DFT results

Formula  Case  Method  Remark  Result
Ga vacancy with added 2 H near the interface of Al$_2$O$_3$ on GaN(0001)  3.4 Å into the GaN from interface 1, the Ga face, (0001), of GaN against Al2O3  HSE06  one site in one model; a metastable level; includes a wider rearrangement of the stack; this method missed its lab check  transition level above valence band of GaN (+4/+3) 0.36 eV; transition level above valence band of GaN (+2/+1) 1.78 eV; transition level above valence band of GaN (+1/0) 0.89 eV
Al vacancy near the pseudomorphic Al$_{0.5}$Ga$_{0.5}$N/GaN(0001) interface  1.0 Å into the Al0.5Ga0.5N from interface 2, the N face, (000-1), of GaN against Al0.5Ga0.5N, at a site bonded to 4 N  r²SCAN  one site in one model; one charge is only metastable; the defect moves or rebonds away from this site; not converged with the cell's size; the same calculation in HSE06 missed its lab check  transition level above valence band of GaN (+4/+3) -0.53 eV
an O vacancy with added N near the interface of SiO2 on GaN(1-100)  0.7 Å into the amorphous SiO2 from interface 1  HSE06  one site in one model; includes a wider rearrangement of the stack; this method missed its lab check  transition level above valence band of GaN (0/-1) 1.64 eV
near-interfacial oxygen vacancy in the HfO$_2$/GaN(0001) system  1.9 Å into the amorphous HfO2 from interface 2, the N face, (000-1), of GaN against HfO2, at a site bonded to 2 Hf  r²SCAN  one site in one model; one charge is only metastable; a nearby site is lower; a lower state of another sort isn't counted; includes a wider rearrangement of the stack; not converged with the cell's size; a lower structure may be missing; the same calculation in HSE06 missed its lab check  transition level above valence band of GaN (+2/-1) 2.63 eV
Si dangling bond with N_3 back-bonding and an added S, near the Si$_3$N$_4$/GaN interface on the polar faces  1.0 Å into the amorphous Si3N4 from interface 2, the N face, (000-1), of GaN against Si3N4  r²SCAN  one site in one model; a metastable level in HSE06; a lower structure may be missing; the passivant also bonds to other atoms; the same calculation in HSE06 missed its lab check  transition level above valence band of GaN (0/-1) 1.21 eV
N vacancy with added 2 H near the interface of pseudomorphic Al0.25Ga0.75N on GaN(0001)  1.6 Å into the GaN from interface 1, the Ga face, (0001), of GaN against Al0.25Ga0.75N  HSE06  one site in one model; one charge is only metastable; this method missed its lab check  transition level above valence band of GaN (+1/0) 3.37 eV; transition level above valence band of GaN (+1/-1) 3.27 eV
O interstitial near where Al$_2$SiO$_5$ meets the (0001) face of GaN  3.1 Å into the amorphous Al2SiO5 from interface 2, the N face, (000-1), of GaN against Al2SiO5, bonded to 1 Al + 1 O at charge +1, bonded to 1 Al + 1 Si at charge -2  HSE06  one site in one model; includes a wider rearrangement of the stack; the defect moves or rebonds away from this site; this method missed its lab check  transition level above valence band of GaN (0/-2) 1.90 eV; transition level below conduction band of GaN (0/-2) 1.31 eV; transition level above valence band of amorphous Al2SiO5 (0/-2) 2.80 eV; transition level below conduction band of amorphous Al2SiO5 (0/-2) 2.91 eV